Computed values

C2H5Li2NO6S (Pna21) / r²SCAN+rVV10 / elastic constant C44 24.6 GPa / elastic constant C55 14.8 GPa / elastic constant C66 14.5 GPa
La2ZnVO6 (lanthanum zinc vanadium oxide) (P21/c) / r²SCAN+U / volume per atom 12.2 Å³ per atom
TlBaScCl6 (thallium barium scandium chloride) (P-31c) / r²SCAN+rVV10 / V_zz at the Sc nucleus 0.199 ×10²¹ V/m² / η_Q(Sc) 0.00 / magnitude of C_Q(Sc) 1.06 MHz / highest zero-field quadrupole resonance frequency of the Sc nuclei 0.227 MHz / V_zz at the Cl nucleus 5.04 ×10²¹ V/m² / η_Q(Cl) 0.69
BiAs2S4 (P1) / r²SCAN+rVV10 / conduction-band effective mass along the [101] axis 0.45 m_e / electron effective mass at 13° from [1−1−1] 1.9 m_e / m_e* at 16° from the (010) plane normal 2.8 m_e
Tl2PuGeTe4 (P2/m) / r²SCAN+rVV10 / volume per atom 33.0 Å³ per atom
BaAu2Si (barium gold silicide) (Pm) / DFT-r2SCAN / Au–Si nearest-neighbor distance 2.39 Å / Ba–Au nearest-neighbor distance 3.33 Å
intermetallic ScNb2Mn9 (C2/m) / DFT-r2SCAN / Sc 3d electron count per atom (filled states) 1.9 / normalized first moment of the occupied Sc 3d projected density of states about E_F -1.67 eV / Nb 4d electron count per atom (filled states) 4.5 / normalized first moment of the occupied Nb 4d projected density of states about E_F -1.95 eV / Mn 3d electron count per atom (filled states) 5.7 / normalized first moment of the occupied Mn 3d projected density of states about E_F -2.96 eV
Y4IrTe (yttrium iridium telluride) (Pnma) / DFT-r2SCAN / Y 4d electron count per atom (filled states) 2.1 / normalized first moment of the occupied Y 4d projected density of states about E_F -1.90 eV / Ir 5d electron count per atom (filled states) 8.1 / normalized first moment of the occupied Ir 5d projected density of states about E_F -2.80 eV / Te 5s electron count per atom (filled states) 1.6 / normalized first moment of the occupied Te 5s projected density of states about E_F -12.47 eV
NbSe2 (niobium selenide) (P63mc) / DFT-HSE06 / largest unsigned sphere-projected magnetic moment among niobium sites 0.61 μB
ordered NbTe0.5Se1.5 (P3m1) / r²SCAN+rVV10 / d ln μ/d ln V of the magnetic moment μ 0.89 / K 32.8 GPa
BaAcF5 (C2/c) / DFT-r2SCAN / average electron effective mass 0.58 m_e
C6H9ClINO (P21/c) / r²SCAN+rVV10 / magnitude of C_Q(N) 1.39 MHz / highest zero-field quadrupole resonance frequency of the N nuclei 1.26 MHz / V_zz at the I nucleus 113 ×10²¹ V/m² / η_Q(I) 0.05 / magnitude of C_Q(I) 1886 MHz / highest zero-field quadrupole resonance frequency of the I nuclei 566 MHz
Rb2HfBr5F (I4mm) / r²SCAN+rVV10 / E_hull 38 meV atom⁻¹ / E_coh 4.00 eV atom⁻¹ / density 4.46 g/cm^3 / formation energy per atom including spin-orbit coupling -2.149 eV atom⁻¹
intermetallic Mg2MnPd5 (Pbam) / DFT-r2SCAN / Mn–Pd nearest-neighbor distance 2.61 Å / Mg–Pd nearest-neighbor distance 2.68 Å
intermetallic Pd3Zn4 (R-3m) / DFT-r2SCAN / Drude plasma frequency 6.70 eV / root-mean-square Fermi velocity 8.22 ×10⁵ m/s / interconnect figure of merit ρλ 9.51 ×10⁻¹⁶ Ω m² / smallest intraband plasma frequency 6.48 eV / ħω_p (max) 6.81 eV / ρ_0λ along the best axis 9.23 ×10⁻¹⁶ Ω m²
intermetallic Ba3PtBi3 (C2/m) / r²SCAN+rVV10 / average Bader charge of Ba 1.23 e / average Bader charge of Pt -1.14 e / average Bader charge of Bi -0.85 e